Simulation summary

compound  symmetry  case  theory  remark  result
Cs2RbKCd4P4  C2/m  -  r²SCAN  -  electron band mass 0.08 m₀
V<sub>6</sub>AuSi  Pm-3, cubic  neutral vanadium-on-Si antisite, 32-atom cell, from the pure elements  SevenNet-l3i5 (machine-learned potential)  -  E<sub>f</sub> 1.6 eV
AgZn<sub>2</sub>Ga(11-20) surface  R3m, rhombohedral  5.8 Å film  HSE06  doubtful: it includes the strain energy of another functional's geometry  surface energy σ 0.7 J/m²
Ni<sub>3</sub>In  I4/mmm, tetragonal  -  PET-OMat-S (machine-learned potential)  -  shear modulus (VRH average) 52.53 GPa; aggregate Young's modulus Y (VRH) 141.7 GPa; elastic stiffness c11 204.8 GPa; elastic stiffness c12 119.9 GPa; elastic stiffness c13 141.8 GPa; elastic stiffness c33 187.3 GPa
Ba<sub>3</sub>NF<sub>3</sub>  P2<sub>1</sub>/m, monoclinic  As atom occupying a N lattice site, 1 in 4  optB88-vdW  doubtful: it includes the strain energy of another functional's geometry  substitution energy 0.7 eV
Cr<sub>3</sub>GeC  Cmcm, orthorhombic  -  HSE06  -  electronic density of states near the Fermi level (within about 0.4 eV) 0.342 states/eV per atom; spin polarization ratio near the Fermi energy -4.44 %; largest local magnetic moment (spin contribution) 2.555 μB
ordered Mg<sub>0.25</sub>Zn<sub>0.75</sub>S  I-42m, tetragonal  Sb atom occupying a S lattice site, 1 in 16  r²SCAN  doubtful  substitution energy 3.5 eV
Li<sub>2</sub>Ti<sub>3</sub>O<sub>7</sub>  P2<sub>1</sub>/m, monoclinic  Ta atom occupying a Ti lattice site (site 3 of 3), 1 in 12  r²SCAN  -  a 7.562 Å; cell parameter along the b axis 3.747 Å; cell parameter along the c axis 9.410 Å; average of the 5 shortest interatomic distances from the doping site 1.946 Å; ΔV<sub>atom</sub>/V<sub>atom</sub> 1.436 %
Cr<sub>2</sub>Mn(10-11) surface  P-3m1, trigonal  9.9 Å film  r²SCAN  -  surface energy σ 3.7 J/m²
chalcopyrite ZnGeAs<sub>2</sub>  -  Ta atom occupying a Ge lattice site, 1 in 8  r²SCAN  -  total magnetization of the cell 1 μB; largest local magnetic moment (spin contribution) 0.519 μB
ScZrTiAl(100) surface  P4/nmm, tetragonal  6.2 Å film  HSE06  doubtful: it includes the strain energy of another functional's geometry  surface energy σ 1.6 J/m²
W<sub>2</sub>Mo<sub>7</sub>Pt<sub>3</sub>  Pm, monoclinic  neutral Pt-on-W antisite, 24-atom cell, from the pure elements  optB88-vdW  doubtful: it includes the strain energy of another functional's geometry  E<sub>f</sub> -0.9 eV
Sc<sub>2</sub>AuAl<sub>3</sub>  R-3m, rhombohedral  Ag atom occupying an Au lattice site, 1 in 8  r²SCAN  -  substitution energy 1.1 eV
Co<sub>2</sub>ZnSi(110) surface  P4/mmm, tetragonal  15.2 Å film  HSE06  -  computed bandgap 0.0 eV
WSTe  -  neutral S vacancy in a sheet, 36-atom cell  LDA  -  EA 4.3 eV
BaCuCoF<sub>6</sub>(100) surface  C2, monoclinic  11.2 Å film  HISS  -  largest local magnetic moment (spin contribution) 2.692 μB